Simulation summary

compound; symmetry; method; remark; result
Cl₅CsTl₂Zn; I4/mcm; r2SCAN+rVV10; -; "dNN(Zn–Cl) 2.26 angstrom; dNN(Tl–Cl) 3.17 angstrom; dNN(Cs–Cl) 3.55 angstrom"
As₂NiSr; Cmcm; DFT (r2SCAN); -; "CIELAB lightness L* 73; CIELAB a* 2; CIELAB yellow-blue coordinate b* 8; C*ab 8"
BiCaCl₆Fr; P312; r2SCAN+rVV10; -; volume per atom 37.2 Å³/atom
MgRuTeO6; P42nm; DFT (r2SCAN); -; magnetic moment 0.00 μB/atom
Ba₄Bi₃O₁₀; I4/mmm; DFT (r2SCAN); -; "unscreened Drude plasma frequency ħω_p 3.00 eV; lowest of the three principal unscreened plasma energies 0.11 eV; lowest plasmon frequency 1.67 eV; interband absorption edge 2.76 eV; photon-energy span of the clear window above the plasmon 1.09 eV; solar energy absorption of an opaque layer 57 %"
W2Co9Ni; P4/mmm; DFT (r2SCAN); metallic, and in good metals electrons carry most of the heat; "B/G ratio 2.00; longitudinal wave speed cL 6.03 km/s; sound velocity vT (shear mode) 3.30 km/s; mean acoustic wave velocity 3.68 km/s; θD 490 K; lower limit of lattice thermal conductivity 1.4 W m⁻¹ K⁻¹"
Ga₄Mn₂Sc; I4/mmm; DFT (r2SCAN); -; bulk modulus B 92 GPa
AcCl₆Cs₂Tl; P2₁/c; r2SCAN+rVV10; -; "average Bader volume of Cs 39.7 Å³; average Bader volume of Tl 31.9 Å³; average Bader volume of Ac 24.3 Å³; average Bader volume of Cl 37.7 Å³"
Hf4PtN2; Cmcm; DFT (r2SCAN); -; "Fermi-level DOS projected onto Hf 5d orbitals (per eV per Hf atom) 0.54; Fermi-level DOS projected onto Pt 5d orbitals (per eV per Pt atom) 0.34; Fermi-level DOS projected onto N 2p orbitals (per eV per N atom) 0.088"
Ca₃LaSi₈; P4̄m2; DFT (r2SCAN); -; formation enthalpy -0.49 eV per atom
F₁₀NbP; P1̄; r2SCAN+rVV10; -; "elastic stiffness constant C44 6.8 GPa; elastic stiffness constant C55 5.2 GPa; elastic stiffness constant C66 5.9 GPa; elastic stiffness constant C14 2.6 GPa; elastic stiffness constant C15 -0.7 GPa; elastic stiffness constant C16 -1.4 GPa"
Ca₂HgS₆U; R3; r2SCAN+rVV10; -; volume per atom 25.6 Å³/atom
HfMo₄Nb; Cmmm; DFT (r2SCAN); -; "absorption cross section per particle volume (C_abs/V) for a small sphere immersed in water, 400 to 700 nm 9.4 μm²/μm³; absorption cross section per particle volume (C_abs/V) for a small sphere immersed in water, 700 to 1350 nm 3.8 μm²/μm³"
Cu; Fm-3m; DFT (r2SCAN); -; "absorption cross section per particle volume (C_abs/V) for a small sphere immersed in water, 400 to 700 nm 28 μm²/μm³; absorption cross section per particle volume (C_abs/V) for a small sphere immersed in water, 700 to 1350 nm 1.3 μm²/μm³"
V9O22; P21; hybrid DFT (HSE06); -; calculated direct band gap 1.96 eV
AgCl₆SeTl; P312; r2SCAN+rVV10; -; "in-plane (ab) electron effective mass 1.6 m_e; electron effective mass along the c axis 0.94 m_e"
K₇Pt₄(CN)₁₆·6H₂O; P1̄; r2SCAN+rVV10; -; "Fermi-level DOS projected onto Pt 5d orbitals (per eV per Pt atom) 0.15; Fermi-level DOS projected onto C 2p orbitals (per eV per C atom) 0.004; Fermi-level DOS projected onto O 2p orbitals (per eV per O atom) 0.00; Fermi-level DOS projected onto N 2p orbitals (per eV per N atom) 0.007; Fermi-level DOS projected onto H 1s orbitals (per eV per H atom) 0.00"
Au₂EuIn₄; Pnma; DFT (r2SCAN); -; "dNN(Au–In) 2.81 angstrom; dNN(Eu–In) 3.31 angstrom"
Al₃Hf₃Ni₂Pd; P6̄2m; DFT (r2SCAN); -; "average QTAIM charge of Hf 1.53 e; average QTAIM charge of Ni -2.25 e; average QTAIM charge of Pd -3.19 e; average QTAIM charge of Al 1.03 e"
tantalum dioxide; I4₁/a; DFT (r2SCAN); -; "electron effective mass for density of states calculations 1.0 m_e; Nc at room temperature 2.6e+19 cm⁻³; energy separation to the next conduction band 0.02 eV; effective hole mass 3.1 m_e; density of states effective mass of holes 6.8 m_e; valence band effective density of states Nv at room temperature 4.4e+20 cm⁻³"
AcIPt; P3̄m1; r2SCAN+rVV10; -; "first-order pressure coefficient of the electronic gap 25.5 meV/GPa; calculated band-gap deformation potential dE_g/d ln V -0.68 eV; calculated aV (lowest direct gap) 0.03 eV; B 26.6 GPa"
Cu₄IrZn₃; Immm; DFT (r2SCAN); -; formation enthalpy -0.14 eV per atom
Ta2NbPd8; C2/m; DFT (r2SCAN); -; "EFG Vzz (Ta) 3.68 ×10²¹ V/m²; Ta-site field-gradient asymmetry parameter 0.35; Ta quadrupolar coupling magnitude 282 MHz; highest NQR transition frequency for Ta 59.7 MHz; EFG Vzz (Nb) -2.96 ×10²¹ V/m²; Nb-site field-gradient asymmetry parameter 0.38"
praseodymium disilicide; I4₁/amd; DFT (r2SCAN); -; "Si–Si nearest-neighbor distance 2.33 angstrom; dNN(Pr–Si) 3.12 angstrom"